DFT results

According to PBEsol on HSE06 geometries, C on O's site next to interstitial F in α-quartz SiO2 [P3221] (charge 0, spin 1/2, about C1 symmetry, nucleus: O with 2 Si at 1.61 to 1.62 Å, 2.74 Å from the atom with the most spin) has an isotropic ¹⁷O hyperfine constant A_iso of -9.20 MHz, an anisotropic part b of the ¹⁷O hyperfine interaction (A∥ = a_iso + 2b) of -2.43 MHz, a CQ(¹⁷O) of -4.83 MHz and a Voronoi atomic spin population ρ of 0.016 electrons. At the hybrid DFT (HSE06) level, the aluminum-hydrogen pair (Al_Hf–H_i) in monoclinic HfO2 (charge +1, spin 1/2, about C1 symmetry, nucleus: O with 3 Hf at 2.05 to 2.15 Å, 2.61 Å from the atom with the most spin) (remark: a lower, rearranged state exists) shows an isotropic ¹⁷O hyperfine constant A_iso of -12.7 MHz, an anisotropic part b of the ¹⁷O hyperfine interaction (A∥ = a_iso + 2b) of -14.0 MHz, a Voronoi atomic spin population ρ of 0.081 electrons, a s-orbital spin population in the atom's PAW sphere of 0.002 electrons and a spin-up minus spin-down p occupation in the atom's PAW sphere of 0.072 electrons. At the PBEsol on HSE06 geometries level, Ti on Zr's site in monoclinic ZrO2 [P21/c] (charge +2, spin 1, about C1 symmetry, nucleus: O with 3 Zr at 2.02 to 2.24 Å, 2.73 Å from the atom with the most spin) (remark: a lower, rearranged state exists) shows an isotropic ¹⁷O hyperfine constant A_iso of -4.54 MHz, an anisotropic part b of the ¹⁷O hyperfine interaction (A∥ = a_iso + 2b) of 4.38 MHz, a CQ(¹⁷O) of -0.85 MHz and a Voronoi atomic spin population ρ of 0.108 electrons. According to hybrid DFT (HSE06), the nitrogen-hydrogen pair (N_O–H_i) in sapphire (Al2O3) (charge -1, spin 1/2, about C1 symmetry, nucleus: O with 4 Al at 1.87 to 1.99 Å and 1 H at 2.04 Å, 2.04 Å from the atom with the most spin) (remark: this charge is never the stable one) has an isotropic ¹⁷O hyperfine constant A_iso of -39.7 MHz, an anisotropic part b of the ¹⁷O hyperfine interaction (A∥ = a_iso + 2b) of -9.36 MHz, a CQ(¹⁷O) of 2.26 MHz, a nuclear quadrupole coupling asymmetry η of 0.47, a Voronoi atomic spin population ρ of 0.051 electrons and a s-orbital spin population in the atom's PAW sphere of 0.005 electrons. According to DD-PBE0 on HSE06 geometries, Zn on Ga's site next to Zn on Ga's site in InGaZnO4 [P2/m] (Ga and Zn ordered in rows, charge +1, spin 3/2, about Cs symmetry, nucleus: O with 2 Ga at 1.91 to 2.15 Å and 2 Zn at 1.98 to 2.01 Å, 4.32 Å from the atom with the most spin, mean of 2 alike) has an isotropic ¹⁷O hyperfine constant A_iso of -4.13 MHz, an anisotropic part b of the ¹⁷O hyperfine interaction (A∥ = a_iso + 2b) of -4.42 MHz and a Voronoi atomic spin population ρ of 0.075 electrons.